formula & symmetry & case & functional & remark & result \\
\hline
4H-silicon carbide & - & boron substitutional on carbon, 4H, C(k) site, neutral charge state, 1 unpaired electron, directionally averaged & r²SCAN + T-matrix and Boltzmann transport & this method missed its lab check; leaves out scattering by the defect's spin or reorientation; rough, as it's largely extrapolated to long waves; rough, as its electronic state depends on the k-points; the force constants are rough & lattice part of the thermal conductivity at room temperature with 1 × 10²¹ defects per cm³ 81.2 W/m·K \\
wurtzite aluminum nitride & No. 186 & hafnium substitutional on aluminum, charge state +1, free-carrier scattering neglected, defect concentration 1 × 10²⁰ cm⁻³, directionally averaged & r²SCAN + T-matrix and Boltzmann transport & this method missed its lab check on dopants that give free carriers; the defect's scattering is probably a little low & κ$_{L}$ (300 K, defect IFC perturbation only) 230 W/m·K \\
zinc-blende aluminum arsenide & - & oxygen substitutional on arsenic, off-centre O configuration with q = -1, phonon–electron scattering omitted & r²SCAN + T-matrix and Boltzmann transport & this method missed its lab check on dopants that give free carriers; the defect's scattering is probably a little low & phonon thermal conductivity at room temperature and a defect density of 1 × 10¹⁷ cm⁻³ 100 W/m·K; κ$_{lat}$(300 K) at a defect concentration of 1×10¹⁸ cm⁻³ 96.5 W/m·K; phononic thermal conductivity at room temperature with 1 × 10¹⁹ defects per cubic centimetre 73.7 W/m·K; phonon thermal conductivity at room temperature and a defect density of 1 × 10²⁰ cm⁻³ 31.4 W/m·K; lattice part of the thermal conductivity at room temperature with 1 × 10²¹ defects per cm³ 10.3 W/m·K \\
alpha-alumina & - & nitrogen substitutional on oxygen, orientationally averaged, 1×10²⁰ cm⁻³ defects in the +5 charge state, N displaced on relaxation into an interstitial–vacancy-like pair, without phonon–carrier scattering & PBEsol (partly with r²SCAN force constants) + T-matrix and Boltzmann transport & the same calculation in r2SCAN missed its lab check on dopants that give free carriers & lattice thermal conductivity at room temperature with defect scattering from the mass difference only 36.4 W/m·K \\
cubic aluminum phosphide & - & arsenic substitutional on aluminum, electrically neutral & PBEsol (partly with r²SCAN force constants) + T-matrix and Boltzmann transport & the same calculation in r2SCAN missed its lab check; from a small supercell, whose images affect the defect strongly & phonon thermal conductivity at room temperature and a defect density of 1 × 10¹⁷ cm⁻³ 82.2 W/m·K; κ$_{lat}$(300 K) at a defect concentration of 1×10¹⁸ cm⁻³ 78.4 W/m·K; phononic thermal conductivity at room temperature with 1 × 10¹⁹ defects per cubic centimetre 62.2 W/m·K; phonon thermal conductivity at room temperature and a defect density of 1 × 10²⁰ cm⁻³ 33.7 W/m·K; lattice part of the thermal conductivity at room temperature with 1 × 10²¹ defects per cm³ 11.2 W/m·K \\
zinc-blende InAs & F-43m & Se on As's site, charge +1, no free-carrier scattering, 1e20 defects/cm³ & r²SCAN + T-matrix and Boltzmann transport & this method missed its lab check on dopants that give free carriers; the defect's scattering is probably a little low; the host's gap nearly or wholly closes in this functional & lattice thermal conductivity at room temperature with a boundary scattering length of 20 nm 3.16 W/m·K; lattice thermal conductivity at room temperature with a boundary scattering length of 100 nm 6.93 W/m·K; lattice thermal conductivity at room temperature with a boundary scattering length of 1000 nm 14.0 W/m·K \\
zinc-blende InP & F-43m & Ag on In's site, charge -2, no free-carrier scattering, 1e20 defects/cm³ & r²SCAN + T-matrix and Boltzmann transport & this method missed its lab check on dopants that give free carriers; the defect's scattering is probably a little low; the change in the bonds probably reaches beyond the atoms calculated & κ$_{L}$ (300 K, defect IFC perturbation only) 29.1 W/m·K \\
diamond-cubic Ge & Fd-3m & Cr on Ge's site, charge -1, 3 unpaired electrons, no free-carrier scattering, 1e20 defects/cm³ & PBEsol (partly with r²SCAN force constants) + T-matrix and Boltzmann transport & the same calculation in r2SCAN missed its lab check on dopants that give free carriers; leaves out scattering by the defect's spin or reorientation; from a small supercell, whose images affect the defect strongly; the host's gap nearly or wholly closes in this functional & lattice thermal conductivity at room temperature with a boundary scattering length of 20 nm 5.51 W/m·K; lattice thermal conductivity at room temperature with a boundary scattering length of 100 nm 9.42 W/m·K; lattice thermal conductivity at room temperature with a boundary scattering length of 1000 nm 13.0 W/m·K \\
monoclinic HfO2 & P21/c & vacancy on O's site, fourfold O site, neutral, averaged over directions & PBEsol (partly with r²SCAN force constants) + T-matrix and Boltzmann transport & the same calculation in r2SCAN missed its lab check; the host's anharmonic force constants fit less well than usual; a lower structure may have been missed; this charge state may not be the stable one & phonon thermal conductivity at room temperature and a defect density of 1 × 10¹⁷ cm⁻³ 13.1 W/m·K; κ$_{lat}$(300 K) at a defect concentration of 1×10¹⁸ cm⁻³ 13.1 W/m·K; phononic thermal conductivity at room temperature with 1 × 10¹⁹ defects per cubic centimetre 13.1 W/m·K; phonon thermal conductivity at room temperature and a defect density of 1 × 10²⁰ cm⁻³ 12.4 W/m·K; lattice part of the thermal conductivity at room temperature with 1 × 10²¹ defects per cm³ 9.02 W/m·K \\
cubic diamond (carbon) & - & substitutional vanadium, charge state +1, off-center V, free-carrier scattering neglected, defect concentration 1×10²⁰ cm⁻³ & HSE06 (partly with r²SCAN force constants) + T-matrix and Boltzmann transport & the same calculation in r2SCAN missed its lab check on dopants that give free carriers; from a small supercell, whose images affect the defect strongly & lattice thermal conductivity at room temperature with defect scattering from the mass difference only 787 W/m·K; κ$_{L}$ (300 K, defect IFC perturbation only) 979 W/m·K \\
wurtzite indium nitride & No. 186 & phosphorus substitutional on nitrogen, neutral defects, 1 × 10²⁰ cm⁻³, directionally averaged & PBEsol (partly with r²SCAN force constants) + T-matrix and Boltzmann transport & the same calculation in r2SCAN missed its lab check; the host's gap nearly or wholly closes in this functional & lattice thermal conductivity at room temperature with defect scattering from the mass difference only 110 W/m·K; κ$_{L}$ (300 K, defect IFC perturbation only) 67.0 W/m·K \\
ZnInGaO4 & R3m & interstitial H, ordered model, charge +1, no free-carrier scattering, 1e20 defects/cm³, averaged over directions & PBEsol (partly with r²SCAN force constants) + T-matrix and Boltzmann transport & the same calculation in r2SCAN missed its lab check on dopants that give free carriers; the defect's scattering is probably a little low; the real, disordered material conducts heat much less well; rough, as an atom is too loosely held to be harmonic & lattice thermal conductivity at room temperature with a boundary scattering length of 20 nm 4.60 W/m·K; lattice thermal conductivity at room temperature with a boundary scattering length of 100 nm 7.27 W/m·K; lattice thermal conductivity at room temperature with a boundary scattering length of 1000 nm 11.5 W/m·K \\
diamond cubic Si & Fd-3m & Nb on Si's site, charge -1, 2 unpaired electrons, no free-carrier scattering & PBEsol (partly with r²SCAN force constants) + T-matrix and Boltzmann transport & the same calculation in r2SCAN missed its lab check on dopants that give free carriers; leaves out scattering by the defect's spin or reorientation; rough, as it's largely extrapolated to long waves; from a small supercell, whose images affect the defect strongly & lattice part of the thermal conductivity at room temperature with 1 × 10²¹ defects per cm³ 19.9 W/m·K \\
zinc-blende gallium arsenide & No. 216 & tin substitutional on gallium, 1×10²⁰ cm⁻³ of defects in the +1 charge state, neglecting phonon-carrier scattering & PBEsol (partly with r²SCAN force constants) + T-matrix and Boltzmann transport & the same calculation in r2SCAN missed its lab check on dopants that give free carriers; the defect's scattering is probably a little low & lattice thermal conductivity at room temperature with a boundary scattering length of 20 nm 5.58 W/m·K; lattice thermal conductivity at room temperature with a boundary scattering length of 100 nm 11.6 W/m·K; lattice thermal conductivity at room temperature with a boundary scattering length of 1000 nm 21.0 W/m·K \\
bixbyite indium oxide & - & aluminum substitutional on indium, indium site of S$_{6}$ point symmetry, charge q = +2, scattering from mobile carriers omitted, [defect] = 1 × 10²⁶ m⁻³ & HSE06 (partly with r²SCAN force constants) + T-matrix and Boltzmann transport & the same calculation in r2SCAN missed its lab check on dopants that give free carriers; the defect's scattering is probably a little low; rough, as an atom is too loosely held to be harmonic & κ$_{L}$ (300 K, defect IFC perturbation only) 7.62 W/m·K \\
β-silicon nitride & - & arsenic substitutional on nitrogen, As_N at Wyckoff position 6h, q = 0, relaxed off-center, orientational average & HSE06 (partly with r²SCAN force constants) + T-matrix and Boltzmann transport & the same calculation in r2SCAN missed its lab check; may not be converged in the phonon mesh; this method makes the pure crystal's conductivity far too high & phonon thermal conductivity at room temperature and a defect density of 1 × 10¹⁷ cm⁻³ 203 W/m·K; κ$_{lat}$(300 K) at a defect concentration of 1×10¹⁸ cm⁻³ 196 W/m·K; phononic thermal conductivity at room temperature with 1 × 10¹⁹ defects per cubic centimetre 155 W/m·K; phonon thermal conductivity at room temperature and a defect density of 1 × 10²⁰ cm⁻³ 73.2 W/m·K \\
periclase (magnesium oxide) & - & selenium substitutional on oxygen, uncharged defects, concentration 1×10^20 cm^-3 & PBEsol (partly with r²SCAN force constants) + T-matrix and Boltzmann transport & the same calculation in r2SCAN missed its lab check & lattice thermal conductivity at room temperature with defect scattering from the mass difference only 45.1 W/m·K; κ$_{L}$ (300 K, defect IFC perturbation only) 38.4 W/m·K \\
boron nitride & No. 216 & sulfur substitutional on nitrogen, 1×10²⁰ cm⁻³ of defects in the +1 charge state, neglecting phonon-carrier scattering & HSE06 (partly with r²SCAN force constants) + T-matrix and Boltzmann transport & the same calculation in r2SCAN missed its lab check on dopants that give free carriers; the defect's scattering is probably a little low & lattice thermal conductivity at room temperature with a boundary scattering length of 20 nm 59.9 W/m·K; lattice thermal conductivity at room temperature with a boundary scattering length of 100 nm 158 W/m·K; lattice thermal conductivity at room temperature with a boundary scattering length of 1000 nm 338 W/m·K \\
rutile germanium dioxide & - & nitrogen substitutional on oxygen, charge q = 0, spin moment 1 μ$_{B}$, n$_{def}$ = 1×10²⁰ cm⁻³, orientationally averaged & PBEsol (partly with r²SCAN force constants) + T-matrix and Boltzmann transport & the same calculation in r2SCAN missed its lab check; leaves out scattering by the defect's spin or reorientation & lattice thermal conductivity at room temperature with a boundary scattering length of 20 nm 13.5 W/m·K; lattice thermal conductivity at room temperature with a boundary scattering length of 100 nm 24.3 W/m·K; lattice thermal conductivity at room temperature with a boundary scattering length of 1000 nm 36.3 W/m·K \\
cubic BAs & F-43m & P on B's site, neutral & HSE06 (partly with r²SCAN force constants) + T-matrix and Boltzmann transport & the same calculation in r2SCAN missed its lab check; rough, as it's largely extrapolated to long waves; rough, as its electronic state depends on the k-points; the force constants are rough & lattice part of the thermal conductivity at room temperature with 1 × 10²¹ defects per cm³ 22.7 W/m·K \\
zinc-blende Ge$_{0.5}$Si$_{0.5}$ & No. 216 & rhenium substitutional on silicon, ordered structure, -1 charge state, electron-phonon scattering neglected & PBEsol (partly with r²SCAN force constants) + T-matrix and Boltzmann transport & the same calculation in r2SCAN missed its lab check on dopants that give free carriers; the real, disordered material conducts heat much less well & phonon thermal conductivity at room temperature and a defect density of 1 × 10¹⁷ cm⁻³ 107 W/m·K; κ$_{lat}$(300 K) at a defect concentration of 1×10¹⁸ cm⁻³ 96.4 W/m·K; phononic thermal conductivity at room temperature with 1 × 10¹⁹ defects per cubic centimetre 71.0 W/m·K; phonon thermal conductivity at room temperature and a defect density of 1 × 10²⁰ cm⁻³ 35.7 W/m·K; lattice part of the thermal conductivity at room temperature with 1 × 10²¹ defects per cm³ 12.4 W/m·K \\
corundum-type gallium oxide & - & phosphorus substitutional on gallium, charge state +2, free-carrier scattering neglected, defect concentration 1 × 10²⁰ cm⁻³, directionally averaged & HSE06 (partly with r²SCAN force constants) + T-matrix and Boltzmann transport & the same calculation in r2SCAN missed its lab check on dopants that give free carriers; the defect's scattering is probably a little low & lattice thermal conductivity at room temperature with a boundary scattering length of 20 nm 5.23 W/m·K; lattice thermal conductivity at room temperature with a boundary scattering length of 100 nm 7.84 W/m·K; lattice thermal conductivity at room temperature with a boundary scattering length of 1000 nm 11.4 W/m·K \\
wurtzite GaN & P63mc & interstitial Li, charge +1, no free-carrier scattering, 1e20 defects/cm³, averaged over directions & PBEsol (partly with r²SCAN force constants) + T-matrix and Boltzmann transport & the same calculation in r2SCAN missed its lab check on dopants that give free carriers; the defect's scattering is probably a little low & lattice thermal conductivity κ$_{L}$ at room temperature with the defect modeled as a massless force-constant perturbation 154 W/m·K \\
baddeleyite (zirconia) & - & aluminum substitutional on zirconium, charge state -1, free-carrier scattering neglected, defect concentration 1 × 10²⁰ cm⁻³, directionally averaged & r²SCAN + T-matrix and Boltzmann transport & this method missed its lab check on dopants that give free carriers; the host's anharmonic force constants fit less well than usual & lattice thermal conductivity at room temperature with defect scattering from the mass difference only 10.4 W/m·K \\